Calculations on Ti<sub>5</sub>C<sub>4</sub> (I4/m) with TM yield an electronic density of states near the Fermi level (within about 0.2 eV) of 0.287 states/eV per atom.